First-principles data

Cd2ZnAsP (I41/acd) (temperature: 300) was studied in Boltzmann equation in PET-MAD, on a structure that the potential relaxed and DFT didn't, where its average phonon broadening relative to mode frequency at 300 K from the BTE with a machine-learning force field equals 12.73 %.